Compound; Symmetry; Method; Formation enthalpy [eV atom⁻¹]
Rb2MoO2F4; Ama2; r2SCAN meta-GGA; -2.79
Ba2Co(SeO3)2Cl2; Pnnm; r²SCAN+U; -1.96
Mg4MoPt15; P4/mmm; r2SCAN meta-GGA; -0.57
CHF2KO4S2; P2_1/c; r²SCAN+rVV10; -1.34